Computed values

Na₆Po₂O (P3̄m1) / r²SCAN / calculated band gap: 1.28 eV
ZrTiSnC (P3̄m1) / r²SCAN / permittivity at 633 nm (ε1): 5.4 / permittivity at 633 nm (ε2): 18
L21 Ni₂NbAl / r²SCAN / permittivity at 633 nm (ε1): 9.5 / permittivity at 633 nm (ε2): 16
Ca2Pt3Ga4Si (P-4m2) / r²SCAN / nearest neighbours (Pt–Ga): 2.49 Å / nearest neighbours (Ga–Si): 2.55 Å / nearest neighbours (Ca–Ga): 3.16 Å
Sc₄Pt₂CuAu (R3̄m) / r²SCAN / unscreened plasma energy of free electrons: 4.82 eV / lowest plasmon: 12.28 eV / plasmonic quality −ε1/ε2 at 633 nm: 0.79 / sunlight absorbed by an opaque piece: 38 % / daylight through a 10 nm film: 60 % / width of hyperbolic range: 0.00 eV
Ho3WB7 (Cmcm) / r²SCAN / field gradient Vzz (W): 23.2 ×10²¹ V/m² / field gradient's asymmetry (W): 0.14
Ti₆MnAs₂ (P6̄2m) / r²SCAN (remark: metallic, and in good metals electrons carry most of the heat) / bulk over shear modulus: 1.71 / longitudinal sound speed: 6.36 km/s / transverse sound speed: 3.64 km/s / mean sound speed: 4.05 km/s / Debye temperature: 480 K / minimum lattice thermal conductivity: 1.2 W/(m K)
NiRuZnSn (F4̄3m) / r²SCAN / mean Bader charge (Ni): -0.19 e / mean Bader charge (Ru): -0.72 e / mean Bader charge (Zn): 0.38 e / mean Bader charge (Sn): 0.53 e
La₂Cu₃AuGa₄ (P4̄m2) / r²SCAN / reflectance (450 nm): 50 % / reflectance (550 nm): 55 % / reflectance (633 nm): 60 % / reflectance (650 nm): 60 %
VSeBr (C2/m) / r²SCAN+rVV10 / electron mass (along b): 2.8 m_e / electron mass (along c): 2.8 m_e / electron mass (normal to the bc plane): 38 m_e
ThRu4B4 (I41/acd) / r²SCAN / electrons per atom (filled shells, B 2p): 2.3 / band centre from the Fermi level (filled shells, B 2p): -4.17 eV
C₇H₉LiO₉S (P1̄) / r²SCAN+rVV10 / electron density of states mass: 8.8 m_e / effective density of conduction states at 300 K: 6.5e+20 per cm³ / distance to the next conduction band: 0.72 eV / hole mass: 3.7 m_e / hole density of states mass: 7.7 m_e / effective density of valence states at 300 K: 5.3e+20 per cm³
LaMgCdGe₂ (I4̄m2) / r²SCAN / plasma frequency: 4.73 eV / rms Fermi velocity: 6.80 ×10⁵ m/s / resistivity times mean free path: 16.1 ×10⁻¹⁶ Ω m² / lowest plasma frequency: 3.64 eV / highest plasma frequency: 6.38 eV / resistivity times mean free path along best axis: 9.66 ×10⁻¹⁶ Ω m²
Ga₄SnS₇ (Pmn2₁) / r²SCAN / distance to the next valence band: 0.00 eV
Mg₂Ni₃Ga (R3̄m) / r²SCAN / bulk modulus: 126 GPa
Y₂Ni₂Sb (P4/mbm) / r²SCAN / plasma frequency: 3.17 eV / rms Fermi velocity: 3.51 ×10⁵ m/s / resistivity times mean free path: 18.5 ×10⁻¹⁶ Ω m² / lowest plasma frequency: 2.59 eV / highest plasma frequency: 4.10 eV / resistivity times mean free path along best axis: 12.6 ×10⁻¹⁶ Ω m²